DFT results

low quartz (silica), As_Si-Mg_Si pair, charge 0, spin 1/2, about C1 symmetry, nucleus: O with 2 Si at 1.61 to 1.62 Å, 2.62 Å from the atom with the most spin / PBEsol on HSE06 geometries (remark: HSE06, which gave the structure, may spread the hole too far) / ¹⁷O Fermi contact term: -7.53 MHz / b(¹⁷O) in A∥ = a + 2b: -3.82 MHz / ¹⁷O quadrupole coupling constant: -4.89 MHz / Voronoi spin population of the atom: 0.023 electrons